DFT results

Calculations on Mo at an interstitial site in monoclinic ZrO2 with r²SCAN (remark: the spin is unsure; a lower state may be missing) yield a unpaired electrons (charge +6) of 0.0, a unpaired electrons (charge +5) of 1, a unpaired electrons (charge +3) of 1, a unpaired electrons (charge +1) of 1, a unpaired electrons (charge 0) of 0.0 and a local moment on the Mo atom (charge +5, in its PAW sphere) of 0.68 μB.
Calculations on Pd5 cluster on Ta(110) (lowest form found, unreacted with the surface) with RPBE (remark: the same calculation in r2SCAN+rVV10 missed its lab check; this method wrongly makes the bulk metal magnetic) yield an energy per atom relative to the bulk metal of -1.27 eV.
Calculations on Mn on Hf's site in monoclinic HfO2 in P21/c (charge -2, spin 5/2, about C1 symmetry, nucleus: O with 2 Hf at 1.98 to 1.99 Å and 1 Mn at 2.24 Å, 2.24 Å from the atom with the most spin) with r2SCAN on HSE06 geometries (remark: the sign means little, as η is near 1) yield a quadrupole coupling eQVzz/h of ¹⁷O of 0.61 MHz.
Calculations on a Zn atom (bonded to 4 O at 1.89 to 2.07 Å) in InGaZnO4 (amorphous) (defect-free, quenched sample 4) with HSE06 on r2SCAN geometries (remark: such values missed their lab check; a learned potential made the glass) yield a quadrupole coupling C_Q of ⁶⁷Zn of -20.1 MHz.
With harmonic transition-state theory on optB88-vdW//rev-vdW-DF2, we obtain for loss of one I atom from adsorbed CH3I to the surface, forming CH3* and I*, on Si-terminated TaSi2(10-12) (remark: the same calculation in rev-vdW-DF2 missed its lab check on barriers; the surface itself rearranges) a log10 of the backward rate constant in s⁻¹ (300 °C, per site at unit coverages) of -5.4.
Calculations on Pt substituting for one Si atom at a depth of 1.4 Å in Si-terminated RhSi(011) (MnP structure) (axes b < a < c, Pt relaxes off the site) with rev-vdW-DF2 yield a height of Pt above the clean surface's top atoms of 0.60 Å, a displacement of Pt from the lattice site of 1.98 Å, a distance from Pt to the nearest Si of 2.27 Å, a distance from Pt to the nearest Rh of 2.59 Å, a Bader charge of Pt of -0.69 e and a largest displacement of a host atom of 0.20 Å.
Calculations on a N monovacancy in GaN (gallium nitride) (net spin 0 μB at charge +1 and 1 μB at charge 0) with HISS (remark: such values missed their lab check) yield a vertical photoionization energy (electron release from charge 0) of 1.32 eV and a vertical emission energy if radiative (hole capture at charge 0) of 2.74 eV.
Calculations on the reaction Co(CH3CH(CH2)NC(CH3)NCH(CH3)CH3)(iPr-amd)* → Co(iPr-amd)* + CH3CH(CH2)NC(CH3)NCH(CH3)CH3* on Co(0001) (iPr-amd: N,N'-diisopropylacetamidinate) with harmonic transition-state theory on rev-vdW-DF2 (remark: this method missed its lab check on barriers; the barrier may be far too high, as the path may not begin at the reactant's lowest pose; no saddle was found on the path) yield a log10 of the forward rate constant in s⁻¹ (200 °C) of 1.7, a log10 of the forward rate constant in s⁻¹ (300 °C) of 3.9, a log10 of the forward rate constant in s⁻¹ (400 °C) of 5.5 and a log10 of the backward rate constant in s⁻¹ (300 °C, per site at unit coverages) of 1.1.